First-principles data

[r2SCAN+rVV10] otherwise H-covered Si(001)-2×1, reaction BCl3(g) → BCl2* + Cl* (dissociative adsorption; BCl2 goes to the Ge atom and Cl to the Si atom) at the two atoms of one dimer (bare Si and bare Ge), 2.36 nm² cell: zero-point energy correction to the adsorption energy before reaction = 0.01 eV, zero-point correction to ΔE_rxn, from the separated reactants to the product = 0.03 eV
[r2SCAN+rVV10] GaN(10-10) surface with one NH2 on every surface Ga atom and one H on every surface N atom, etch step *Ga + *NH2 + HF(g) → *Ga-F + NH3(g) (HF turning NH2 into NH3), 0.99 nm² cell: ZPE correction to the reactant adsorption energy = 0.05 eV, ΔZPE of reaction (isolated reactants to isolated products) = 0.03 eV
[r2SCAN+rVV10] Si(111) with one H on each top Si atom, etch step (*Si)GeCl3 + H(g) → *Si• + GeHCl3(g) (H• breaking the last Ge-Si back bond, from the Ge side), 1.15 nm² cell: zero-point correction to the adsorption energy before reaction = 0.02 eV, ΔZPE of reaction (separated reactants → separated products) = 0.19 eV
[r2SCAN+rVV10] 4H-SiC(0001) with bilayer-height steps and H termination away from the reaction site, reaction Al(CH3)3(g) → Al(CH3)2* + CH3* (dissociative adsorption; Al(CH3)2 goes to the C atom and CH3 to the Si atom) at an atom of a step's edge and the lower terrace's nearest (bare C and bare Si), 2.62 nm² cell: zero-point energy correction to the adsorption energy before reaction = 0.00 eV, zero-point correction to ΔE_rxn, from the separated reactants to the product = 0.09 eV
[r2SCAN+rVV10] bare α-Al2O3(0001), reaction Hf(NEtMe)4 → Hf(NEtMe)3* + NEtMe* (dissociative adsorption), 1.37 nm² cell: zero-point energy correction to the adsorption energy before reaction = 0.05 eV, zero-point correction to ΔE_rxn, from the separated reactants to the product = -0.01 eV
[r2SCAN+rVV10] β-Si3N4(0001) with 6.0 × 10^14 cm⁻² NH2 and 6.0 × 10^14 cm⁻² NH, etch step (*N)2(*NH)Si(OH) + HCOOH(g) → (*N)2Si(OCHO)(OH)···*NH2 (HCOOH adding across the Si-N back bond (to *NH)), 1.50 nm² cell: zero-point correction to the adsorption energy before reaction = 0.03 eV
[r2SCAN+rVV10] H-terminated Si(001)-(2×1) with a subsurface P neighbour (one atom, just below the reaction site), reaction H(g) + H* → H2(g) (abstraction by a radical) at a surface Si atom, 2.36 nm² cell: zero-point energy correction to the adsorption energy before reaction = 0.00 eV, ΔZPE of reaction (separated reactants → separated products) = 0.06 eV
[r2SCAN+rVV10] bare Co(0001), reaction MoO2Cl2 → MoO2Cl* + Cl* (dissociative adsorption), 0.84 nm² cell: zero-point energy correction to the adsorption energy before reaction = -0.01 eV, zero-point correction to ΔE_rxn, from the separated reactants to the product = -0.01 eV
[r2SCAN+rVV10] AlN(10-10) with NH2 on every surface Al and H on every surface N, one per atom, reaction N-H* + AlMe2(OiPr) → N-AlMe(OiPr)* + CH4 (first ligand exchange), 0.93 nm² cell: zero-point energy correction to the adsorption energy before reaction = 0.03 eV
[r2SCAN+rVV10] bare wurtzite ZnO(10-10), ligand transfer O* + Hacac → O-H* + acac*, which hands acac to a top Zn atom (originally bonded to 3 O), 1.34 nm² cell: zero-point correction to the adsorption energy before reaction = 0 eV, change in zero-point energy from the separated reactants to the product = 0.00 eV
[r2SCAN+rVV10] pristine RuAl(110) surface, etch step HCl(g) → Cl (on 2 Ru) + H (on 2 Ru) (HCl breaking its H-Cl bond), 1.00 nm² cell (remark: r2SCAN+rVV10's magnetism here may be an artefact): zero-point correction to the adsorption energy before reaction = 0.04 eV
[r2SCAN+rVV10] W(110), with half a layer of O in threefold hollows (2×1), etch step HBr(g) → Br (on 3 W) + H (on 1 O) (HBr splitting its H-Br bond, starting over W and O), 1.13 nm² cell: zero-point correction to the adsorption energy before reaction = 0.03 eV, change in zero-point energy from the separated reactants to the product = 0.15 eV
[r2SCAN+rVV10] β-Mo2N (001), clean surface, etch step HCl(g) → Cl (on 1 Mo) + H (on 1 N) (HCl splitting its H-Cl bond, starting over Mo and N), 1.44 nm² cell (remark: r2SCAN+rVV10's magnetism here may be an artefact; the surface is metastable, as it has a lower form): zero-point correction to the adsorption energy before reaction = 0.03 eV, change in zero-point energy from the separated reactants to the product = 0.12 eV
[r2SCAN+rVV10] fluorinated monoclinic ZrO2(-111), with 18.0 F per nm², etch step HCl(g) → Cl (on 1 Zr) + H (on 1 O) (HCl splitting its H-Cl bond, starting over Zr and O), 1.33 nm² cell (remark: the surface is metastable, as it has a lower form): ZPE correction to the reactant adsorption energy = 0.05 eV, zero-point vibrational energy (ZPVE) contribution to the reaction energy from isolated reactants to product = 0.14 eV
[r2SCAN+rVV10] (10-14) NiCl2, ligand transfer Cl* + Si(CH3)3(NMe2) → NMe2* + SiCl(CH3)3, which hands NMe2 to a top Ni atom (originally bonded to 5 Cl), 1.44 nm² cell: zero-point correction to the adsorption energy before reaction = 0 eV, ΔZPE of reaction (separated reactants → separated products) = 0.00 eV
[r2SCAN+rVV10] bare hexagonal La2O3(0001), reaction MoO2Cl2 → MoO2Cl* + Cl* (dissociative adsorption), 1.20 nm² cell: zero-point energy correction to the adsorption energy before reaction = 0.05 eV, zero-point correction to ΔE_rxn, from the separated reactants to the product = 0.06 eV